DFT results

[PBE+D3(BJ)] In4Ga2Al2SbAs7 [Amm2]: energy of mixing from In2GaAlSb4 and In2GaAlAs4 in the Pmm2 structure = 5.605 meV/atom